Calculated properties

compound  space group  case  method  result
intermetallic La3In4Ga  I4/mcm  -  optB88-vdW  density of states within about 0.4 eV of the Fermi level 0.728 states/eV per atom
CuPt-type In0.5Al0.5P  -  (11-20) surface plane, 4.0 Å slab  PBE0@PBE  ionization energy 6.53 eV
β-PtI2  P21/c  (001) surface plane, 6.8 Å slab  HSE06@PBE  theoretical smallest direct gap 1.006 eV
CdSbS2Br  C2/m  (010) surface plane, 5.9 Å slab  MACE-MPA-0+D3(BJ) (machine-learned potential)  surface energy 0.64 J/m2
ordered Cd0.2Hg0.8S  Imm2  (100) surface plane, 6.2 Å slab  r²SCAN  mean distance to the nearest neighbour 2.502 Å; distance between the film's outermost nuclei 4.516 Å; shortest distance between two atoms 2.468 Å
Ba3ZrTi2O9 (barium zirconium titanium oxide)  Amm2  phosphorus substitutional on oxygen (P_O) (next to 2 Ti), with 11.1% phosphorus  HSE  theoretical gap between filled and empty levels 0.000 eV
MgSnPbBr6 (magnesium tin lead bromide)  P312  -  GGA-PBE  mean electron effective mass 0.35 m_e
ordered W0.5Mo0.5N  P63/mmc  -  r²SCAN  lattice constant a 2.838 Å; lattice constant c 11.51 Å